Calculated properties

| Crystal | Theory | Remark | E<sub>m</sub>(Hf_Ir–V_Ir) [eV] |
|---|---|---|---|
| hafnium diffusion in the Ir lattice | RPBE | the same calculation in r2SCAN missed its lab check | 2.49 |